1. Al0.25Ga0.75N/GaN(0001) with the Al0.25Ga0.75N coherently strained to the substrate, Ga atom (bonded to 3 N at 1.96 to 2.01 Å; 1.9 Å from the defect's centre; 1.6 Å into the Al0.25Ga0.75N from the interface at the Ga face (0001) of GaN) at an N vacancy (charge 0; spin moment 1 μB; 1.0 Å into the Al0.25Ga0.75N from the interface at the Ga face (0001) of GaN) in a stack: r²SCAN ΔSCF on HSE06 geometries (remark: atoms' shifts narrowly missed their lab check; one small model of the interface; the alloy is an ordered stand-in; the mean of any spin-split line) core-level Ga 2p binding-energy shift (relative to the same atom without the defect) -0.25 eV
2. Ga-Zn-O in the amorphous phase (Ga:Zn at. ratio 5:1), Ga atom (neighbours O at 1.89, 1.91, 1.93 and 2.09 Å; H at 1.62 Å; nearest metal Ga at 3.08 Å; 1.62 Å from the defect) at interstitial H (charge -1; as H on metal; nearest metals Ga at 1.6 Å, Ga at 2.3 Å, Ga at 2.8 Å, Ga at 2.9 Å and Zn at 3.0 Å): HSE06 ΔSCF on r²SCAN geometries (remark: not checked against measurements; a learned potential made the glass; usually not the lowest form at this charge; without the cell's charged background, about 0.2 eV higher per unit of positive charge) core-level Ga 2p binding-energy shift (relative to its element's mean in the defect-free film) -0.43 eV